DFT results

1. Si(100)-(2×1), with one Cl on each dimer atom, reaction Ru(dmbd)(CO)3 → Ru(dmbd)(CO)2* + CO (Ru(dmbd)(CO)3 = tricarbonyl(2,3-dimethylbutadiene)ruthenium), 1.18 nm² cell: HSE06-D3(BJ)//r²SCAN+rVV10 (remark: r2SCAN+rVV10 missed its lab check on barriers; the saddle may be that of another motion) activation barrier from the adsorbed state 1.80 eV, transition-state energy relative to the separated reactants 1.24 eV
2. SiO$_2$ (amorphous, OH surface density 4.1/nm²), etch step (*O)3SiF + CH3F(g) → (*O)2SiF2 + *OCH3 (CH3F breaking the Si-O back bond), Si site, starting coordination 1 F (1.58 Å) + 3 O (1.60, 1.61, 1.63 Å), rupture of the 1.63 Å bond, lateral cell area 1.45 nm²: HSE06-D3(BJ)//r²SCAN+rVV10 (remark: r2SCAN+rVV10 missed its lab check on barriers; one patch of a glass that a learned potential made; one site of one small amorphous model; the reference surface relaxed to a lower form; the surface is metastable, as it has a lower form) activation energy from the adsorbed state 2.76 eV, transition-state energy relative to the separated reactants 2.40 eV, E$_a$ (reverse) 3.83 eV, overall activation energy (maximum energy increase from any state to any subsequent state) 2.76 eV
3. amorphous Si3N4 with 4.3 NH2 and 4.3 NH per nm², reaction [C5H8O2]H* + RuO4 → [C5H8O2]ORuO2(OH)* at a full inhibitor layer of pivalic acid (bound by tBuCOOH + NH2* → C5H9O2* + NH3; 3.4 per nm²), 1.16 nm² cell: optB88-vdW//r²SCAN+rVV10 (remark: not checked against measurements; an unconfirmed saddle; its edge-sharing tetrahedra may be unusually reactive; its electronic state is in doubt; one patch of a glass that a learned potential made; the slab has a lower form) activation barrier from the adsorbed state 1.31 eV
4. Br-passivated Ge(001)-(2×1), reaction H2(g) + Br* → H* + HBr(g) (exchange with a surface group; the two bonds swap partners) at a surface Ge atom, periodic surface cell, 2.56 nm²: HSE06-D3(BJ)//r²SCAN+rVV10 (remark: not checked against measurements) activation energy from the adsorbed state 1.80 eV, transition-state energy relative to the separated reactants 1.75 eV, reverse barrier from the adsorbed products 1.25 eV